We ran r2SCAN with half a core hole on an O atom (neighbours Ga at 1.93 Å (which has 3 O), In at 2.06 Å (5 O), In at 2.08 Å (4 O); 2.99 Å from the defect) at an O vacancy (charge 0; the missing O was bonded to 1 In, 1 Ga and 1 Zn; nearest metals Ga at 1.7 Å, Zn at 1.8 Å, Zn at 2.6 Å, In at 2.9 Å and Ga at 3.7 Å) in amorphous InGaZnO_x (In/Ga/Zn molar ratio 2/1/2) (1 eV broadening, energy scale calibrated to ZnO's measured peak) (remark: not checked against measurements; a learned potential made the glass) and found that its peak cross-section of the O K-edge absorption (1st of 2 peaks) is 1.07 Mb and its peak cross-section of the O K-edge absorption (2nd of 2 peaks) is 0.85 Mb.
We ran LAK with a full core hole on r2SCAN geometries on an O atom (neighbours Ga at 1.82 Å (which has 3 O), Ga at 1.89 Å (5 O), In at 2.10 Å (6 O); 2.7 Å from the defect) at an O vacancy (charge 0; the missing O was bonded to 3 Ga; nearest metals Ga at 1.4 Å, Ga at 1.6 Å, Ga at 2.3 Å, In at 3.2 Å and In at 3.7 Å) in amorphous In-Ga oxide (In:Ga = 1:2) (1 eV broadening, energy scale calibrated to ZnO's measured peak) (remark: not checked against measurements; a learned potential made the glass; includes a lasting rearrangement of the glass) and found that its peak cross-section of the O K-edge absorption (1st of 4 peaks) is 0.69 Mb, its peak cross-section of the O K-edge absorption (2nd of 4 peaks) is 0.81 Mb, its peak cross-section of the O K-edge absorption (3rd of 4 peaks) is 1.01 Mb and its peak cross-section of the O K-edge absorption (4th of 4 peaks) is 0.48 Mb.
We ran r2SCAN with half a core hole on an O atom (neighbours Zn at 1.91 Å (which has 4 O), In at 2.05 Å (4 O), In at 2.25 Å (6 O), In at 2.52 Å (6 O)) in low-density amorphous InGaZnO$_{4}$ (5.53 g/cm³) (defect-free, quenched sample 6, 1 eV broadening, energy scale calibrated to ZnO's measured peak) (remark: not checked against measurements; a learned potential made the glass) and found that its peak cross-section of the O K-edge absorption (1st of 5 peaks) is 0.89 Mb, its peak cross-section of the O K-edge absorption (2nd of 5 peaks) is 1.06 Mb, its peak cross-section of the O K-edge absorption (3rd of 5 peaks) is 0.97 Mb, its peak cross-section of the O K-edge absorption (4th of 5 peaks) is 0.54 Mb and its peak cross-section of the O K-edge absorption (5th of 5 peaks) is 0.52 Mb.
We ran LAK with a full core hole on r2SCAN geometries on an O atom (neighbours Zn at 1.94 Å (which has 4 O), Zn at 1.95 Å (4 O), In at 2.11 Å (5 O); 3.9 Å from the defect) at an O vacancy (charge 0; the missing O was bonded to 1 In and 3 Zn; nearest metals Zn at 1.6 Å, Zn at 2.1 Å, Zn at 2.3 Å, In at 2.6 Å and Zn at 3.3 Å) in amorphous In-Zn oxide (In:Zn = 1:5) (1 eV broadening, energy scale calibrated to ZnO's measured peak) (remark: not checked against measurements; a learned potential made the glass) and found that its peak cross-section of the O K-edge absorption (1st of 3 peaks) is 0.82 Mb, its peak cross-section of the O K-edge absorption (2nd of 3 peaks) is 0.80 Mb and its peak cross-section of the O K-edge absorption (3rd of 3 peaks) is 0.36 Mb.
We ran LAK with a full core hole on r2SCAN geometries on an O atom (neighbours Ga at 1.88 Å (which has 4 O), Ga at 1.96 Å (5 O), Ga at 2.02 Å (5 O); 2.61 Å from the defect) at an O vacancy (charge +2; the missing O was bonded to 1 In and 2 Ga; nearest metals In at 1.8 Å, Ga at 2.2 Å, Ga at 2.5 Å, In at 3.2 Å and Ga at 3.5 Å) in amorphous In-Ga-Zn oxide (In:Ga:Zn = 1:4:1) (1 eV broadening, energy scale calibrated to ZnO's measured peak) (remark: not checked against measurements; a learned potential made the glass; includes a lasting rearrangement of the glass) and found that its peak cross-section of the O K-edge absorption (1st of 4 peaks) is 1.35 Mb, its peak cross-section of the O K-edge absorption (2nd of 4 peaks) is 0.86 Mb, its peak cross-section of the O K-edge absorption (3rd of 4 peaks) is 0.67 Mb and its peak cross-section of the O K-edge absorption (4th of 4 peaks) is 0.52 Mb.
We ran r2SCAN with a full core hole on an O atom (neighbours Ga at 1.87 Å (which has 5 O), Ga at 1.95 Å (6 O), Ga at 1.98 Å (5 O), Ga at 2.34 Å (4 O); 3.74 Å from the defect) at an O vacancy (charge 0; the missing O was bonded to 3 Ga; nearest metals Ga at 1.5 Å, Ga at 1.6 Å, Ga at 2.2 Å, Ga at 3.1 Å and Zn at 3.5 Å) in amorphous gallium zinc oxide with an atomic Ga:Zn ratio of 5:1 (1 eV broadening, energy scale calibrated to ZnO's measured peak) (remark: not checked against measurements; a learned potential made the glass) and found that its peak cross-section of the O K-edge absorption (1st of 3 peaks) is 1.34 Mb, its peak cross-section of the O K-edge absorption (2nd of 3 peaks) is 0.81 Mb and its peak cross-section of the O K-edge absorption (3rd of 3 peaks) is 0.44 Mb.
We ran r2SCAN with a full core hole on an O atom (neighbours Ga at 1.85 Å (which has 4 O), Zn at 1.89 Å (4 O), Zn at 1.92 Å (4 O)) in amorphous In-Ga-Zn oxide (In:Ga:Zn = 1:1:4) (defect-free, quenched sample 5, 1 eV broadening, energy scale calibrated to ZnO's measured peak) (remark: not checked against measurements; a learned potential made the glass) and found that its peak cross-section of the O K-edge absorption (1st of 3 peaks) is 1.17 Mb, its peak cross-section of the O K-edge absorption (2nd of 3 peaks) is 0.46 Mb and its peak cross-section of the O K-edge absorption (3rd of 3 peaks) is 0.46 Mb.
When an O atom (neighbours Ga at 1.90 Å (which has 4 O), Ga at 1.93 Å (4 O), Ga at 2.21 Å (5 O), In at 2.22 Å (6 O)) in amorphous InGaZnO_x (In/Ga/Zn molar ratio 3/2/1) (defect-free, quenched sample 4, 1 eV broadening, energy scale calibrated to ZnO's measured peak) is calculated with r2SCAN with half a core hole (remark: not checked against measurements; a learned potential made the glass), the peak cross-section of the O K-edge absorption (1st of 3 peaks) is 1.22 Mb, the peak cross-section of the O K-edge absorption (2nd of 3 peaks) is 0.79 Mb and the peak cross-section of the O K-edge absorption (3rd of 3 peaks) is 0.64 Mb.
When an O atom (neighbours Ga at 1.88 Å (which has 4 O), Ga at 1.88 Å (4 O), Ga at 1.89 Å (5 O)) in amorphous In-Ga-Zn oxide (In:Ga:Zn = 2:3:1) (defect-free, quenched sample 3, 1 eV broadening, energy scale calibrated to ZnO's measured peak) is calculated with r2SCAN with a full core hole (remark: not checked against measurements; a learned potential made the glass), the peak cross-section of the O K-edge absorption (1st of 2 peaks) is 1.32 Mb and the peak cross-section of the O K-edge absorption (2nd of 2 peaks) is 1.02 Mb.
We ran r2SCAN with a full core hole on an O atom (neighbours Ga at 1.83 Å (which has 4 O), In at 2.10 Å (5 O), In at 2.16 Å (5 O)) in amorphous In-Ga-Zn oxide (In:Ga:Zn = 1:2:1) (defect-free, quenched sample 7, 1 eV broadening, energy scale calibrated to ZnO's measured peak) (remark: not checked against measurements; a learned potential made the glass) and found that its peak cross-section of the O K-edge absorption (1st of 3 peaks) is 1.15 Mb, its peak cross-section of the O K-edge absorption (2nd of 3 peaks) is 0.82 Mb and its peak cross-section of the O K-edge absorption (3rd of 3 peaks) is 0.48 Mb.
When an O atom (neighbours Ga at 1.83 Å (which has 4 O), Zn at 1.93 Å (4 O), Zn at 1.97 Å (5 O)) in amorphous gallium zinc oxide with an atomic Ga:Zn ratio of 1:1 (defect-free, quenched sample 1, 1 eV broadening, energy scale calibrated to ZnO's measured peak) is calculated with LAK with a full core hole on r2SCAN geometries (remark: not checked against measurements; a learned potential made the glass), the peak cross-section of the O K-edge absorption (1st of 2 peaks) is 1.26 Mb and the peak cross-section of the O K-edge absorption (2nd of 2 peaks) is 0.86 Mb.
When an O atom (neighbours Ga at 1.82 Å (which has 4 O), Ga at 1.88 Å (4 O), Zn at 1.99 Å (4 O)) in amorphous gallium zinc oxide with an atomic Ga:Zn ratio of 2:1 (defect-free, quenched sample 6, 1 eV broadening, energy scale calibrated to ZnO's measured peak) is calculated with LAK with a full core hole on r2SCAN geometries (remark: not checked against measurements; a learned potential made the glass), the peak cross-section of the O K-edge absorption (1st of 3 peaks) is 1.29 Mb, the peak cross-section of the O K-edge absorption (2nd of 3 peaks) is 0.76 Mb and the peak cross-section of the O K-edge absorption (3rd of 3 peaks) is 0.65 Mb.
When an O atom (neighbours Zn at 1.93 Å (which has 4 O), Zn at 1.93 Å (4 O), Zn at 1.93 Å (4 O)) in amorphous In-Ga-Zn oxide (In:Ga:Zn = 2:1:3) (defect-free, quenched sample 2, 1 eV broadening, energy scale calibrated to ZnO's measured peak) is calculated with r2SCAN with a full core hole (remark: not checked against measurements; a learned potential made the glass), the peak cross-section of the O K-edge absorption (1st of 2 peaks) is 1.16 Mb and the peak cross-section of the O K-edge absorption (2nd of 2 peaks) is 0.40 Mb.
When an O atom (neighbours Zn at 1.94 Å (which has 4 O), In at 2.10 Å (6 O), In at 2.29 Å (5 O), In at 2.34 Å (5 O)) in amorphous indium zinc oxide with an atomic In:Zn ratio of 5:1 (defect-free, quenched sample 7, rearranged to a lower form, 1 eV broadening, energy scale calibrated to ZnO's measured peak) is calculated with r2SCAN with half a core hole (remark: not checked against measurements; a learned potential made the glass), the peak cross-section of the O K-edge absorption (1st of 3 peaks) is 1.05 Mb, the peak cross-section of the O K-edge absorption (2nd of 3 peaks) is 0.83 Mb and the peak cross-section of the O K-edge absorption (3rd of 3 peaks) is 0.85 Mb.
When an O atom (neighbours Ga at 1.86 Å (which has 4 O), Ga at 1.90 Å (5 O), In at 2.10 Å (6 O)) in amorphous indium gallium oxide with an atomic In:Ga ratio of 1:1 (defect-free, quenched sample 7, 1 eV broadening, energy scale calibrated to ZnO's measured peak) is calculated with LAK with a full core hole on r2SCAN geometries (remark: not checked against measurements; a learned potential made the glass), the peak cross-section of the O K-edge absorption (1st of 2 peaks) is 1.00 Mb and the peak cross-section of the O K-edge absorption (2nd of 2 peaks) is 1.07 Mb.
We ran LAK with a full core hole on r2SCAN geometries on an O atom (neighbours Ga at 1.86 Å (which has 5 O), In at 2.15 Å (6 O), In at 2.15 Å (6 O), In at 2.27 Å (6 O)) in amorphous In-Ga oxide (In:Ga = 3:1) (defect-free, quenched sample 6, 1 eV broadening, energy scale calibrated to ZnO's measured peak) (remark: not checked against measurements; a learned potential made the glass) and found that its peak cross-section of the O K-edge absorption (1st of 3 peaks) is 1.13 Mb, its peak cross-section of the O K-edge absorption (2nd of 3 peaks) is 0.76 Mb and its peak cross-section of the O K-edge absorption (3rd of 3 peaks) is 0.66 Mb.
We ran r2SCAN with half a core hole on an O atom (neighbours Ga at 1.85 Å (which has 4 O), Zn at 1.90 Å (4 O), Zn at 1.91 Å (4 O)) in amorphous InGaZnO_x (In/Ga/Zn molar ratio 1/3/2) (defect-free, quenched sample 6, 1 eV broadening, energy scale calibrated to ZnO's measured peak) (remark: not checked against measurements; a learned potential made the glass) and found that its peak cross-section of the O K-edge absorption (1st of 5 peaks) is 1.39 Mb, its peak cross-section of the O K-edge absorption (2nd of 5 peaks) is 0.95 Mb, its peak cross-section of the O K-edge absorption (3rd of 5 peaks) is 0.50 Mb, its peak cross-section of the O K-edge absorption (4th of 5 peaks) is 0.54 Mb and its peak cross-section of the O K-edge absorption (5th of 5 peaks) is 0.52 Mb.
When an O atom (neighbours Zn at 1.85 Å (which has 3 O), Zn at 1.94 Å (4 O), Zn at 1.99 Å (5 O), Zn at 2.48 Å (5 O)) in amorphous gallium zinc oxide with an atomic Ga:Zn ratio of 1:2 (defect-free, quenched sample 4, 1 eV broadening, energy scale calibrated to ZnO's measured peak) is calculated with r2SCAN with a full core hole (remark: not checked against measurements; a learned potential made the glass), the peak cross-section of the O K-edge absorption (1st of 4 peaks) is 0.92 Mb, the peak cross-section of the O K-edge absorption (2nd of 4 peaks) is 1.03 Mb, the peak cross-section of the O K-edge absorption (3rd of 4 peaks) is 0.46 Mb and the peak cross-section of the O K-edge absorption (4th of 4 peaks) is 0.70 Mb.
We ran LAK with a full core hole on r2SCAN geometries on an O atom (neighbours In at 2.03 Å (which has 5 O), In at 2.12 Å (5 O), In at 2.17 Å (5 O); 2.7 Å from the defect) at an O vacancy (charge 0; the missing O was bonded to 3 In; nearest metals In at 1.7 Å, In at 2.1 Å, In at 2.5 Å, In at 3.1 Å and In at 3.1 Å) in amorphous InGaZnO_x (In/Ga/Zn molar ratio 4/1/1) (1 eV broadening, energy scale calibrated to ZnO's measured peak) (remark: not checked against measurements; a learned potential made the glass; it may ionize in a larger cell) and found that its peak cross-section of the O K-edge absorption (1st of 4 peaks) is 0.87 Mb, its peak cross-section of the O K-edge absorption (2nd of 4 peaks) is 0.70 Mb, its peak cross-section of the O K-edge absorption (3rd of 4 peaks) is 0.70 Mb and its peak cross-section of the O K-edge absorption (4th of 4 peaks) is 0.47 Mb.
When an O atom (neighbours Ga at 2.04 Å (which has 5 O), In at 2.25 Å (6 O), In at 2.28 Å (6 O), In at 2.32 Å (6 O)) in amorphous In-Ga oxide (In:Ga = 2:1) (defect-free, quenched sample 6, 1 eV broadening, energy scale calibrated to ZnO's measured peak) is calculated with r2SCAN with half a core hole (remark: not checked against measurements; a learned potential made the glass), the peak cross-section of the O K-edge absorption (1st of 2 peaks) is 1.17 Mb and the peak cross-section of the O K-edge absorption (2nd of 2 peaks) is 0.99 Mb.